ScNi2Au (P4/mmm, #123) by DFT (r2SCAN) => magnitude of CQ(Ni) 9.45 MHz, position of the highest-frequency peak in the nickel NQR spectrum 5.08 MHz
La2PdZn3Ge4 (P-4m2) by DFT (r2SCAN) => magnitude of CQ(Pd) 38.2 MHz, position of the highest-frequency peak in the palladium NQR spectrum 11.5 MHz
Sr3TiTaO7 (Imm2, #44) by r²SCAN+U => magnitude of CQ(Ta) 399 MHz, position of the highest-frequency peak in the tantalum NQR spectrum 81.2 MHz
Y2PS (R-3m, #166) by DFT (r2SCAN) => magnitude of CQ(S) 1.28 MHz, position of the highest-frequency peak in the sulfur NQR spectrum 0.639 MHz
CdI2-type CoBr2 by r²SCAN+U+rVV10 => magnitude of CQ(Br) 28.0 MHz, position of the highest-frequency peak in the bromine NQR spectrum 14.0 MHz
MgZnS2 (P3m1, #156) by DFT (r2SCAN) => magnitude of CQ(Zn) 1.52 MHz, position of the highest-frequency peak in the zinc NQR spectrum 0.456 MHz
La2Cu4ZnGa3 (P-4m2, #115) by DFT (r2SCAN) => magnitude of CQ(Zn) 6.53 MHz, position of the highest-frequency peak in the zinc NQR spectrum 1.96 MHz
Pd2VTe6 (C2/m) by r²SCAN+rVV10 => magnitude of CQ(V) 7.09 MHz, position of the highest-frequency peak in the vanadium NQR spectrum 1.49 MHz